MACE-MPA-0 (machine-learned potential) gives Mg2Pt2ZnIn (P-4m2, no. 115) a shear modulus (Hill average) of 14.52 GPa, a Young's modulus (Hill average) of 40.86 GPa, an elastic constant C11 of 98.44 GPa, an elastic constant C12 of 61.64 GPa, an elastic constant C13 of 60.33 GPa and an elastic constant C33 of 99.34 GPa. PBEsol predicts that SnSi5 (R32, no. 155) has a shear modulus (Hill average) of 50.86 GPa, a Young's modulus (Hill average) of 126.1 GPa, an elastic constant C11 of 157.5 GPa, an elastic constant C12 of 48.20 GPa and an elastic constant C13 of 32.49 GPa. EAM (force field) gives TiAg3 (I4/mmm, no. 139) a shear modulus (Hill average) of 30.94 GPa, a Young's modulus (Hill average) of 84.77 GPa, an elastic constant C11 of 128.4 GPa, an elastic constant C12 of 99.71 GPa, an elastic constant C13 of 97.87 GPa and an elastic constant C33 of 128.7 GPa. PET-OMat-S (machine-learned potential) gives Ti2Co2SiGe (Pm, no. 6) (ordered, space group Pm, 58% unlike pairs) a shear modulus (Hill average) of 83.92 GPa, a Young's modulus (Hill average) of 215.7 GPa, a highest zone-centre vibration of the computed cell of 424.9 cm⁻¹, an energy relative to the Pmc21 order with 25% unlike pairs of -0.629 meV/atom, a Poisson's ratio (Hill average) of 0.285 and a longitudinal speed of sound in a polycrystal of 6.571 km/s.